At the the study of a defect in HSE06 (with r2SCAN+rVV10's lattice and size correction) level, titanium substituting for bismuth (Ti_Bi) in BiSbSe3 (Pnma) shows a depth of the defect donor level from the conduction band edge (HSE06 hybrid functional) of 0.78 eV and a deepest defect energy level above the VBM or below the CBM, whichever is closer (DFT-HSE06) of 0.65 eV.
According to DFT-r2SCAN, a (010)-oriented surface of InO4W (Cmmm) has an E_surf of 0.85 J/m².
At the r2SCAN+rVV10 level, Pb15WS48 (P1) shows a density of 4.73 g/cm^3, a ΔE vs. competing phases of 107 meV per atom and a cohesive energy per atom of 3.42 eV atom⁻¹.
At the DFT-r2SCAN level, a (20-1)-oriented surface of Ca2CuPt (P21/m) shows an electron work function of 2.87 eV.
According to r2SCAN+rVV10, CuSiY2 (Amm2) (remark: the magnetic order is undecided) has a total magnetic moment per atom of 0.09 Bohr magnetons per atom.
According to DFT-r2SCAN, a (11-22)-oriented surface of 1H-AlCaSi has an electron work function of 3.89 eV.
According to the study of a molecule's splitting in DFT (r2SCAN, on a path from the gas that only a learned potential relaxed), a (112)-oriented surface of N2Zr5 (C2/c) (remark: on (112)) has an energy barrier for dissociating gaseous H2 on the surface (r²SCAN) of 0 eV.
According to DFT-r2SCAN, Bi2MgO6 (P42/mnm) has a weighted surface energy of the Wulff shape of 1.04 J/m², a fractional area of the dominant set of symmetry-equivalent faces on the Wulff polyhedron of 41 %, an equilibrium crystal shape (ECS) flatness of 1, a degree of elongation of the equilibrium particle shape of 1.12, a sphericity of the equilibrium crystal shape of 0.962 and a formation energy at a particle size of 5 nm of -1.284 eV atom⁻¹.